- NaNpTaO6 (P-31c): r2SCAN energy above the hull (EAH) 81 meV/atom, crystal binding energy relative to isolated atoms 6.25 eV per atom, mass per unit volume 6.93 g/cm3, formation energy E_f calculated with spin–orbit coupling (SOC) -2.895 eV per atom
- BiZnO2Cl (P2_1/m): r2SCAN+rVV10 mean atomic volume 17.7 Å^3/atom
- Ca2MgZn4In3 (P-4m2): r2SCAN mean atomic volume 22.4 Å^3/atom
- Rh5IrPt4 (P4/mmm): r2SCAN mean Bader charge on rhodium atoms 0.18 e, mean Bader charge on iridium atoms -0.05 e, mean Bader charge on platinum atoms -0.21 e
- Sc2AsSe (R-3m): r2SCAN ρλ along the worst axis 18.1 ×10⁻¹⁶ Ω m²
- PdIn3Sn (C2/m): r2SCAN mean Bader charge on palladium atoms -0.89 e, mean Bader charge on indium atoms 0.26 e, mean Bader charge on tin atoms 0.12 e
- CsMnZrS3 (Cmcm): r2SCAN+rVV10 saturation magnetization 0.32 T, electron spin polarisation at ε_F -100 %
- Li2CaOsO6 (P2_1/c): r2SCAN calculated direct band gap 1.42 eV, bandgap calculated with spin–orbit coupling (SOC) 1.11 eV
- Na4LaAc3Te8 (R-3m): r2SCAN+rVV10 mean Bader charge on sodium atoms 0.86 e, mean Bader charge on lanthanum atoms 1.77 e, mean Bader charge on actinium atoms 1.91 e, mean Bader charge on tellurium atoms -1.37 e
- Zr2Au3Al2 (C2/m): r2SCAN elastic stiffness constant C11 205 GPa, elastic stiffness constant C12 103 GPa, elastic stiffness constant C13 79.6 GPa, elastic stiffness constant C22 207 GPa, elastic stiffness constant C23 119 GPa, elastic stiffness constant C33 261 GPa
- NiRhAs (P4/nmm): r2SCAN Ni 3d contribution to N(E_F) in states per eV per Ni atom 0.16, Rh 4d contribution to N(E_F) in states per eV per Rh atom 0.13, As 4s contribution to N(E_F) in states per eV per As atom 0.019, As 4p contribution to N(E_F) in states per eV per As atom 0.092
- Cr2Ti3Sn(PO4)6 (P1): r2SCAN+U heat of formation -2.59 eV per atom
- Rb2PuBr6 (P2_1/c): r2SCAN+U heat of formation -1.84 eV per atom
- FeSeO4 (Cmcm): r2SCAN+U heat of formation -1.11 eV per atom
- PdAg14Au (Amm2): r2SCAN 4d-projected electron count per Pd site in the occupied bands 9.6, barycentre of the filled part of the Pd 4d band referenced to the Fermi energy -2.15 eV, 4d-projected electron count per Ag site in the occupied bands 9.9, barycentre of the filled part of the Ag 4d band referenced to the Fermi energy -4.68 eV, 5d-projected electron count per Au site in the occupied bands 9.8, barycentre of the filled part of the Au 5d band referenced to the Fermi energy -4.27 eV
- Ni2PtSe6 (C2/m): r2SCAN+rVV10 ħω_p 3.50 eV, root mean square (RMS) electron velocity on the Fermi surface 4.58 ×10⁵ m/s, ρ·λ 19.6 ×10⁻¹⁶ Ω m², ħω_p,min 3.33 eV, maximum plasma energy ħω_p 3.67 eV, product of bulk resistivity and mean free path (ρ_0λ) along the optimal axis 18.6 ×10⁻¹⁶ Ω m²
- CaLaPdGa (Amm2): r2SCAN modulus of rigidity (G) 13.1 GPa, Young modulus 36.1 GPa, Poisson's ratio 0.38, mass per unit volume 5.70 g/cm3, bulk modulus −V(∂P/∂V) 49.4 GPa, universal anisotropy index A^U 1.4
- ScHf2ZrAs4 (P2/m): r2SCAN ħω_p 4.99 eV, root mean square (RMS) electron velocity on the Fermi surface 6.77 ×10⁵ m/s, ρ·λ 14.2 ×10⁻¹⁶ Ω m², ħω_p,min 4.80 eV, maximum plasma energy ħω_p 5.11 eV, product of bulk resistivity and mean free path (ρ_0λ) along the optimal axis 13.7 ×10⁻¹⁶ Ω m²
- Cu2Au6Al (C2/m): r2SCAN ε_2^inter(0.5 eV) 103, ε_2^inter(0.75 eV) 65, ε_2^inter(1 eV) 33, ε_2^inter(1.25 eV) 18, ε_2^inter(1.5 eV) 9.7, ε_2^inter(2 eV) 6.3
- SrMnPF (P4/nmm): r2SCAN net magnetization 0.00 μB per atom
- CaCu2Sn (P6_3/mmc): r2SCAN EFG V_zz (Ca) -1.61 ×10²¹ V/m², asymmetry parameter η of the Ca EFG tensor 0.00, magnitude of the Ca quadrupole coupling constant 1.59 MHz, highest Ca NQR frequency 0.340 MHz, EFG V_zz (Cu) 3.99 ×10²¹ V/m², asymmetry parameter η of the Cu EFG tensor 0.00
- Cs2NaInBi2 (Ibam): r2SCAN+rVV10 elastic stiffness constant C11 33.2 GPa, elastic stiffness constant C12 11.2 GPa, elastic stiffness constant C13 4.4 GPa, elastic stiffness constant C22 27.2 GPa, elastic stiffness constant C23 11.1 GPa, elastic stiffness constant C33 36.3 GPa
- KNaZn2P2 (P-3m1): r2SCAN + SOC spin splitting ΔE_VB 0.00 meV, valence-band spin-splitting strength α_v 0.00 eV Å, spin-orbit-induced spin splitting in the conduction band 0.00 meV, spin-splitting coefficient α for conduction electrons 0.00 eV Å
- HfTiSnC (P-6m2): r2SCAN ħω_p 4.82 eV, root mean square (RMS) electron velocity on the Fermi surface 6.12 ×10⁵ m/s, ρ·λ 13.8 ×10⁻¹⁶ Ω m², ħω_p,min 3.29 eV, maximum plasma energy ħω_p 5.42 eV, product of bulk resistivity and mean free path (ρ_0λ) along the optimal axis 11.1 ×10⁻¹⁶ Ω m²
- LaAu2AlSi (P4/nmm): r2SCAN minimum gold–silicon bond distance d_min 2.47 Å, minimum gold–aluminum bond distance d_min 2.60 Å, minimum lanthanum–silicon bond distance d_min 3.28 Å
- V2Ir3Pt (Cmmm): r2SCAN net magnetization 0.24 μB per atom
- ScNpO4 (Cmmm): r2SCAN+U energy above the hull (EAH) 48 meV/atom, mass per unit volume 7.19 g/cm3
- Y6BS5 (C2/m): r2SCAN unscreened Drude plasma energy 4.48 eV, minimum unscreened ħω_p over polarizations 4.36 eV, LSPR quality factor −ε′/ε″ (λ = 633 nm) 0.06, fraction of incident sunlight absorbed by an opaque specimen 53 %, visible light transmission (VLT) through a 10 nm film 64 %, interband ε_2 averaged over 800–2500 nm 5.4
- La8SiSe4S3 (R-3m): r2SCAN+rVV10 density of states at the Fermi level 0.47 per eV per atom
- PtSnO4 (P2/m): r2SCAN shifted to the HSE06 gap calculated absorption onset relative to the band gap 0.02 eV, photon energy at which the direct absorption coefficient reaches 10 μm⁻¹ 3.66 eV, direct-transition absorption coefficient α(589 nm) 1.5 per μm, limiting efficiency of a 0.5-micrometre-thick solar cell based on the direct absorption spectrum 26.0 %
- CrTeS (P3m1): r2SCAN+rVV10 3d-projected electron count per Cr site in the occupied bands 4.9, barycentre of the filled part of the Cr 3d band referenced to the Fermi energy -2.32 eV, 5s-projected electron count per Te site in the occupied bands 1.9, barycentre of the filled part of the Te 5s band referenced to the Fermi energy -11.09 eV, 5p-projected electron count per Te site in the occupied bands 4.2, barycentre of the filled part of the Te 5p band referenced to the Fermi energy -2.69 eV
- KErSnBr6 (P312): r2SCAN+rVV10 shifted to the HSE06 gap ordinary refractive index at 589 nm 2.03, refractive index for 589 nm light polarised parallel to the c-axis 1.95